Calculated properties

α-quartz SiO2 [P3221], As on Si's site next to a vacancy of O, charge 0, spin 1/2, about C1 symmetry, nucleus: O with 2 Si at 1.62 Å, 1.62 Å from the atom with the most spin, the lower in isotropic coupling's size of 2 such
functional: HSE06
N_p↑ − N_p↓ in the atom's PAW sphere: 0.039 electrons

o-HfO₂ [Pca2₁], Hf vacancy, charge -3, spin 1/2, about C1 symmetry, nucleus: O with 2 Hf at 2.11 to 2.12 Å and 1 O at 2.20 Å, with the most spin
functional: HSE06
remark: this charge is never the stable one; the electron may be partly the host's own
N_p↑ − N_p↓ in the atom's PAW sphere: 0.662 electrons

β-Si3N4 [P63/m], interstitial C, charge +1, spin 1/2, about C1 symmetry, nucleus: N with 3 Si at 1.71 to 1.73 Å, 2.77 Å from the atom with the most spin
functional: HSE06
N_p↑ − N_p↓ in the atom's PAW sphere: 0.014 electrons

alpha-Al₂O₃ [R3̄c], N dopant on an O site complexed with a C dopant on an O site, charge +2, spin 1/2, about C1 symmetry, nucleus: O with 4 Al at 1.84 to 1.96 Å, 2.64 Å from the atom with the most spin
functional: HSE06
N_p↑ − N_p↓ in the atom's PAW sphere: 0.019 electrons